{"formula": "hexagonal LaCl3", "sg": "P63/m", "xc": "PET-OMat-S (machine-learned potential)", "atomic volume [Å³ per atom]": 27.3}
{"formula": "PbZnNP", "sg": "P3m1, #156", "xc": "SevenNet-l3i5 (machine-learned potential)", "atomic volume [Å³ per atom]": 19.5}
{"formula": "HfCdZnGeO6", "sg": "R3, #146", "xc": "MACE-MPA-0+D3(BJ) (machine-learned potential)", "C44 [GPa]": 85.01, "maximum zone-centre vibrational frequency of the computational cell [cm-1]": 744.2, "mixing enthalpy with respect to R3 Zn2HfGeO6 and R3 Cd2HfGeO6 [meV per atom]": 19.17, "VRH Poisson's ratio": 0.295, "longitudinal sound velocity vl (polycrystalline) [km s⁻¹]": 6.265, "aggregate shear-wave velocity VS [km s⁻¹]": 3.378}
{"formula": "cuprite Cu2O", "experiment": "longitudinal speed of sound 4.5 km/s (single crystal), Debye temperature 182 K (298 K, from Debye-Waller factor, using heavy-atom mass only, X-ray diffraction)", "xc": "DFT-PBE", "longitudinal sound velocity vl (polycrystalline) [km s⁻¹]": 4.533, "aggregate shear-wave velocity VS [km s⁻¹]": 1.183, "Debye temperature from elastic constants [K]": 169.9}
{"formula": "Ni2PAsS2", "sg": "P21, #4", "xc": "DFT-PBE", "lowest q = 0 optical phonon frequency ν_opt (minus sign if imaginary) [cm-1]": 124.7}
{"formula": "Al3GaBAs5", "sg": "R3m", "xc": "PET-OMat-S (machine-learned potential)", "remark": "doubtful: the cell and its end members may not have kept one structure", "mixing enthalpy with respect to R3m Ga4BAs5 and R3m Al4BAs5 [meV per atom]": 2.696}
{"formula": "hexagonal Y2O2S", "sg": "P-3m1, #164", "case": "(11-20) face, slab thickness = 7.6 Å", "xc": "DFT-PBE", "average nearest-neighbour interatomic distance [angstrom]": 2.296, "slab thickness d between the centres of the outermost atoms [angstrom]": 5.951, "shortest nearest-neighbor distance [angstrom]": 2.146}
{"formula": "Al2Cu", "sg": "Immm", "case": "(110) surface, 11.3 Å film", "xc": "EAM (force field)", "surface energy σ [J m⁻²]": 1.17}